Computed values

At the rev-vdW-DF2 level, NH2NH adsorbed on Ru(0001) precovered with 5.9 O per nm² (1.02 nm² cell) shows a smallest bond length between N of the adsorbate and Ru of the surface of 2.08 Å, a N–H bond length in the adsorbate of 1.03 Å and a d_N–N of the adsorbed species of 1.45 Å.
According to r²SCAN+rVV10, Mo_2/F:Si(100)-(2×1), each dimer atom singly F-capped (lowest-energy structure found, surface reactions included) (remark: an atom lies within the surface; it reacts with the surface, and a lower structure may well be missing) has a shortest Mo-Mo bond length in the cluster of 2.34 Å, a distance to the nearest surface F atom of 1.86 Å, a cluster net spin magnetic moment from Hirshfeld analysis of 0.2 μ_B and an E_adh, frozen free-cluster reference (positive = bound) of 5.11 eV.